Simulation summary

With DD-r2SCANH with spin-orbit coupling, we obtain for Ti2Ir2SnTe (I-42d) a DD-r2SCANH minimum direct gap minus fundamental gap of 0.00 eV.
Calculations on orthorhombic beryllium silicon nitride with DD-r2SCANH yield a DD-r2SCANH minimum direct gap minus fundamental gap of 0.17 eV.
Calculations on Sr2CaAl2N4 (C2/c) with DD-r2SCANH with spin-orbit coupling yield a DD-r2SCANH minimum direct gap minus fundamental gap of 0.00 eV.
Calculations on LiIn2Al2As3Se2 (I-4m2) with DD-r2SCANH with spin-orbit coupling yield a DD-r2SCANH minimum direct gap minus fundamental gap of 0.00 eV.
With DD-r2SCANH with spin-orbit coupling, we obtain for KLiBa2Ge4Te (P-42m) a DD-r2SCANH minimum direct gap minus fundamental gap of 0.18 eV.
With DD-r2SCANH with spin-orbit coupling, we obtain for Nb5V7O30 (P2) a DD-r2SCANH minimum direct gap minus fundamental gap of 0.04 eV.
Calculations on Ba3ScSb3 (Cmce) with DD-r2SCANH with spin-orbit coupling yield a DD-r2SCANH minimum direct gap minus fundamental gap of 0.00 eV.
Calculations on Ba2ZrSe2S2 (I4/mmm) with DD-r2SCANH with spin-orbit coupling yield a DD-r2SCANH minimum direct gap minus fundamental gap of 0.00 eV.